DFT results

DFT (r2SCAN) gives scandium rhodium boride (ScRhB2) (Pnma) a calculated density of 6.24 g/cm3, an E_hull (compound itself excluded from the hull) of 1 meV/atom, a cohesive energy of 6.29 eV/atom and a density of states at the Fermi energy of 0.10 per eV per atom. r²SCAN+rVV10 gives Nd2B2C2TeSe (Aea2) a calculated density of 6.55 g/cm3, an E_hull (compound itself excluded from the hull) of 87 meV/atom and a density of states at the Fermi energy of 0.05 per eV per atom. DFT (r2SCAN) gives vanadium gallium carbide (V2Ga2C) (P63/mmc) a calculated density of 6.44 g/cm3, an E_hull (compound itself excluded from the hull) of -1 meV/atom, a cohesive energy of 5.00 eV/atom and a density of states at the Fermi energy of 0.51 per eV per atom. r²SCAN+rVV10 gives Ba2MnPt2 intermetallic (P-3m1) a calculated density of 7.37 g/cm3, an E_hull (compound itself excluded from the hull) of 72 meV/atom, a cohesive energy of 4.68 eV/atom and a density of states at the Fermi energy of 0.22 per eV per atom. DFT (r2SCAN) predicts that ZrTc2 intermetallic (Fd-3m) has a calculated density of 9.35 g/cm3, an E_hull (compound itself excluded from the hull) of 25 meV/atom, a cohesive energy of 6.40 eV/atom and a density of states at the Fermi energy of 1.18 per eV per atom. As measured, Sc2Se3 (Fddd) has a cohesive energy of 4.91 eV per atom (heats of formation). As measured, Sc2Se3 (Sc2S3 type, orthorhombic, Fddd) has a density of 4.55 g/cm³ (298 K). r²SCAN+rVV10 gives scandium selenide (Sc2Se3) (R-3c) a calculated density of 4.52 g/cm3, an E_hull (compound itself excluded from the hull) of 46 meV/atom and a cohesive energy of 5.22 eV/atom. r²SCAN+U gives YCuO2 (P21/m) a calculated density of 4.93 g/cm3 and an E_hull (compound itself excluded from the hull) of 48 meV/atom. In experiments on Sc5Si3 (P63/mcm), the density is 3.299 g/cm³ (X-ray). DFT (r2SCAN) predicts that scandium silicide (Sc5Si3) (P63/mcm) has a calculated density of 3.27 g/cm3, an E_hull (compound itself excluded from the hull) of -90 meV/atom, a cohesive energy of 5.08 eV/atom and a density of states at the Fermi energy of 0.60 per eV per atom. DFT (r2SCAN) gives Rh3As2Se4 (Pbca) a calculated density of 7.94 g/cm3, an E_hull (compound itself excluded from the hull) of 32 meV/atom, a cohesive energy of 4.16 eV/atom and a density of states at the Fermi energy of 0.52 per eV per atom. DFT-LDA gives Sc2Zr17Cu6Ga3Si25S4 (Amm2) a calculated density of 5.63 g/cm3, an E_hull (compound itself excluded from the hull) of 25 meV/atom and a density of states at the Fermi energy of 0.29 per eV per atom. r²SCAN+rVV10 predicts that LiIr4Bi12 intermetallic (Im-3) has a calculated density of 11.88 g/cm3, an E_hull (compound itself excluded from the hull) of 22 meV/atom, a cohesive energy of 3.76 eV/atom and a density of states at the Fermi energy of 0.25 per eV per atom. DFT (r2SCAN) gives Pd2Th5O12 (Cmmm) a calculated density of 9.65 g/cm3, an E_hull (compound itself excluded from the hull) of 79 meV/atom and a cohesive energy of 7.14 eV/atom.